Compound, Space group, Functional, ν of the strongest IR band [1/cm], Intensity of the strongest IR band [km/mol], Total infrared intensity [km/mol], Highest polar LO phonon frequency [1/cm]
LaCoTeO6, P312, r2SCAN+U, 495, 2685, 6090, 731
Ca2MgSe3, Immm, DFT-r2SCAN, 193, 600, 2158, 285
orthorhombic Rb2S5, "P2_12_12_1, #19", r2SCAN+rVV10 and r2SCAN, 488, 97.6, 496, 505
O1-NiO2, -, r2SCAN+U+rVV10 and r2SCAN+U, 600, 1834, 1848, 698
rhombohedral Ag3SF, "R3, #146", DFT-r2SCAN, 226, 535, 748, 303
rhombohedral YInTeS, "R3m, #160", r2SCAN+rVV10 and r2SCAN, 231, 1006, 1971, 283
RbGdTe4, P4/nbm, r2SCAN+rVV10 and PBEsol, 124, 351, 458, 169
Mg4MnTe4Se, I-4, r2SCAN+rVV10 and HSE06, 239, 740, 2454, 299
orthorhombic CdInBr3, "Pnma, #62", r2SCAN+rVV10 and r2SCAN, 119, 104, 607, 173
SrGe2O5, P-1, DFT-r2SCAN, 709, 899, 5575, 831
triclinic K2Cu3Ge5O14, "P-1, #2", r2SCAN and HSE06, 758, 1816, 12986, 927
InWO4, P21/c, r2SCAN+U and HSE06, 539, 1445, 8181, 734